With r²SCAN, we obtain for W diffusion along the coincidence interface of Mo(001) with TiN(001) (8:9 surface unit cells, twist angle 45°, in-plane strain in TiN of -0.7% and -0.7%) (remark: this method missed its lab check; an idealized interface) a migration barrier of the pair of substitutional W and a vacancy on Mo sites (along [010]) of 2.02 eV, a migration barrier of the pair of substitutional W and a vacancy on Mo sites (along [-100]) of 2.02 eV, a migration barrier of the W interstitial or interstitialcy (along [010]) of 1.90 eV and a migration barrier of the W interstitial or interstitialcy (along [-100]) of 1.90 eV.
Calculations on W diffusion along the coincidence interface of Mo(110) with Ta-terminated WC-type TaN(0001) (15:14 surface unit cells, twist angle 0.4°, in-plane strain in TaN of 1.4% and -0.7%) with RPBE (remark: the same calculation in r2SCAN missed its lab check; an idealized interface) yield a migration barrier of the pair of substitutional W and a vacancy on Mo sites (along [-111]) of 1.66 eV and a migration barrier of the pair of substitutional W and a vacancy on Mo sites (along [1-12]) of 1.36 eV.